First-principles data

Task: estimate the SCAN result for Sn3Pb3Si4Ge2 [#8] (remark: doubtful: it includes the strain energy of another functional's geometry).
Answer: ΔE_mix vs. Imm2 Sn3Si2Ge and Imm2 Pb3Si2Ge 8.828 meV atom⁻¹